Formula, Symmetry, System, Theory, Remark, Te 3d core-level shift with respect to Te_Si in the +2 charge state [eV]
diamond cubic Si, Fd-3m, "As-Te pair (As_Si–Te_Si), charge +1, atom: Te with 3 Si at 2.59 Å, part of the defect", PBEsol ΔSCF on r2SCAN geometries, "such values missed their lab check, which had only other elements; one k-point can split like atoms by about 0.3 eV", -0.90